{"formula": "InTaCl8", "sg": "P2", "xc": "PET-OMat-S+D3(BJ) (machine-learned potential)", "min. optical phonon freq. at Γ (imag. as negative) [1/cm]": 44.02}
{"formula": "CuPt-ordered InGaAs2", "sg": "R3m", "xc": "DFT (PBE)", "unit-cell parameter a [Å]": 4.224, "unit-cell edge length c [Å]": 20.75, "theoretical density [g cm⁻³]": 5.198, "average nearest-neighbor distance ⟨d_NN⟩ [Å]": 2.539}
{"formula": "Föppl-structure lithium peroxide", "case": "under biaxial strain of +0.75% in the (0001) plane", "xc": "DFT (PBEsol)", "low-frequency dielectric constant": 9.3}
{"formula": "Ba2ScTaO6", "sg": "Amm2", "case": "+1% [010] uniaxial strain", "xc": "DFT (PBE)", "conduction-band effective mass [m_0]": 0.81}